When the (11-20) surface of MgLuAlO4 [R3m] (5.0 Å film) is calculated with DFT (r2SCAN), the surface energy σ is 1.43 J/m^2.

When the (001) surface of LaSeO3F [P21/m] (13.4 Å film) is calculated with DFT (r2SCAN), the surface energy σ is 0.58 J/m^2.

When the (0001) surface of Mg2Ga [P63/mmc] (14.4 Å film) is calculated with MS2, the surface energy σ is 0.61 J/m^2.

We ran PET-MAD-S 1.6 (machine-learned potential) on a (11-20)-oriented surface of rhombohedral indium selenide (In3Se) [R-3m] (5.9 Å film) and found that its surface energy σ is 0.33 J/m^2.

When the triclinic Sc2GeTe4 (001) surface [P-1] (19.2 Å film) is calculated with r2SCAN+SOC (remark: doubtful: it includes the strain energy of another functional's geometry), the surface energy σ is 0.85 J/m^2.

We ran rMS-RPBEl on the orthorhombic intermetallic Sr2Cu2Zn (100) surface [Immm] (8.5 Å film) (remark: doubtful: it includes the strain energy of another functional's geometry) and found that its surface energy σ is 0.66 J/m^2.

When the (001) surface of PtCu4 [I4/m] (7.4 Å film) is calculated with DFT (LDA) (remark: doubtful: it includes the strain energy of another functional's geometry), the surface energy σ is 2.03 J/m^2.

We ran PET-OMat-S (machine-learned potential) on a (11-20)-oriented surface of hexagonal hafnium telluride (HfTe) [P-6m2] (11.1 Å film) and found that its surface energy σ is 0.93 J/m^2.

We ran GAM on a (311)-oriented surface of cubic NiGe2 (nickel digermanide) [Fm-3m] (8.5 Å film) (remark: doubtful: it includes the strain energy of another functional's geometry) and found that its surface energy σ is 0.74 J/m^2.

When a (100)-oriented surface of monoclinic indium gallium aluminum phosphide (InGa2Al3P6) [C2] (11.7 Å film) is calculated with PET-OMAD-S (machine-learned potential), the surface energy σ is 0.92 J/m^2.

We ran rev-vdW-DF2 on the rhombohedral intermetallic CoNi2Al4 (0001) surface [R-3m] (19.4 Å film) (remark: doubtful: it includes the strain energy of another functional's geometry) and found that its surface energy σ is 1.79 J/m^2.

When a (11-20)-oriented surface of rhombohedral titanium ruthenium antimonide (Ti2Ru3Sb2) [R3m] (4.4 Å film) is calculated with N12 (remark: doubtful: it includes the strain energy of another functional's geometry), the surface energy σ is 1.76 J/m^2.

We ran DFT-PBEsol on a (010)-oriented surface of monoclinic strontium lutetium bismuth oxide (Sr2LuBiO6) [P21/c] (11.9 Å film) and found that its surface energy σ is 1.19 J/m^2.

When a (001)-oriented surface of monoclinic scandium bismuth oxide (ScBiO4) [P2/c] (8.0 Å film) is calculated with DFT-PBEsol, the surface energy σ is 1.29 J/m^2.

We ran DFT (r2SCAN) on a (100)-oriented surface of monoclinic scandium aluminum germanide (Sc2Al3Ge2) [C2/m] (4.8 Å film) and found that its surface energy σ is 1.25 J/m^2.

We ran PET-MAD-S 1.6 (machine-learned potential) on the tetragonal Pd4SiP (110) surface [I41/amd] (6.0 Å film) and found that its surface energy σ is 1.11 J/m^2.

When the monoclinic Cu2GeO3 (010) surface [Cc] (15.9 Å film) is calculated with r2SCAN+D3(BJ) (remark: doubtful: the cells may differ in a second way, such as a distortion that only some of them made, so their differences needn't come from the stated change), the surface energy σ is 0.86 J/m^2.

We ran hybrid DFT (HSE06) on the iron metagermanate clinopyroxene (001) surface [C2/c] (10.0 Å film) (remark: doubtful: it includes the strain energy of another functional's geometry) and found that its surface energy σ is 1.01 J/m^2.

We ran hybrid DFT (HSE06) on the orthorhombic Nb2Ni2GeSi (010) surface [Pmc21] (14.2 Å film) (remark: doubtful: it includes the strain energy of another functional's geometry) and found that its surface energy σ is 2.61 J/m^2.

We ran r2SCAN+SOC on the (001) surface of Nb6Mo5Ge [Immm] (20.3 Å film) (remark: doubtful: it includes the strain energy of another functional's geometry) and found that its surface energy σ is 2.90 J/m^2.

We ran DFT-PBEsol on the tetragonal intermetallic Y5AgIn4 (101) surface [P4/mmm] (10.5 Å film) and found that its surface energy σ is 1.32 J/m^2.

When the (001) surface of MgPd2 [Pnma] (12.2 Å film) is calculated with PET-OMat-S (machine-learned potential), the surface energy σ is 1.28 J/m^2.

We ran DFT (r2SCAN) on the orthorhombic intermetallic CaRhZn (010) surface [Pnma] (13.1 Å film) and found that its surface energy σ is 1.07 J/m^2.

We ran DFT-PBEsol on the trigonal intermetallic NbW2 (10-10) surface [P-3m1] (7.8 Å film) and found that its surface energy σ is 3.67 J/m^2.